We ran MACE-MPA-0+D3(BJ) (machine-learned potential) on Zn3Cd2MgSe6 (Cm, #8) and found that its minimum optical phonon frequency ω_min at the Γ point (imaginary modes negative) is 33.77 cm^-1.

We ran revTPSS on rutile WO2 (P42/mnm) (-1% biaxial strain in the (100) plane) and found that its calculated band gap Eg is 0.0 eV.

When ZrSc2N (Immm, #71) is calculated with PET-OMAD-S (machine-learned potential), the bulk modulus B0 is 95 GPa.

We ran DFT-PBEsol on GaMgCaSr (F-43m, #216) and found that its atomic volume is 28 Å³/atom.